DFT-HSE06 predicts that AlW₅Ta₆ (001) (space group Immm, no. 71) (6.8 Å film) has a density of states within about 0.2 eV of the Fermi level of 0.607 states/eV per atom.

DFT-r2SCAN gives Ru₆Nb₂B (111) (space group Fm3̄m, no. 225) (13.6 Å film) a density of states within about 0.2 eV of the Fermi level of 0.881 states/eV per atom.

HSE06+D3(BJ) predicts that a nanosheet of ordered Hf₀.₅Zr₀.₂₅Ti₀.₂₅Te₂ (space group C2/m, no. 12) (1 layer) has a density of states within about 0.2 eV of the Fermi level of 0.191 states/eV per atom.

DFT-HSE06 predicts that PtB (101̄0) (space group P3̄m1, no. 164) (10.6 Å film) has a density of states within about 0.2 eV of the Fermi level of 0.183 states/eV per atom.

DFT-HSE06 gives the (100) surface of LaCoGe3 (space group I4mm) (8.6 Å film) a density of states within about 0.2 eV of the Fermi level of 0.436 states/eV per atom.

DFT-PBEsol predicts that In₂ZnSc (001) (space group Cmcm, no. 63) (12.4 Å film) has a density of states within about 0.2 eV of the Fermi level of 0.734 states/eV per atom.

DFT-HSE06 predicts that CrNb₄Si₃ (101) (space group I4/mcm, no. 140) (8.8 Å film) has a density of states within about 0.2 eV of the Fermi level of 0.430 states/eV per atom.

rVV10 gives a nanosheet of MoTiSe₄ (space group Cm, no. 8) (3 layers) a density of states within about 0.2 eV of the Fermi level of 0.640 states/eV per atom.

HSEsol predicts that Al₂Ti (101̄0) (space group P6₃/mmc, no. 194) (4.4 Å film) has a density of states within about 0.2 eV of the Fermi level of 0.575 states/eV per atom.

r²SCAN+SOC gives Ta3WC3 (space group R3m) a density of states within about 0.2 eV of the Fermi level of 0.427 states/eV per atom.

WC gives Ti3WRu4 (space group R-3m) a density of states within about 0.2 eV of the Fermi level of 1.117 states/eV per atom.

DFT-r2SCAN predicts that the (010) surface of Sc4AuSe3 (space group P2/c) (7.7 Å film) has a density of states within about 0.2 eV of the Fermi level of 0.994 states/eV per atom.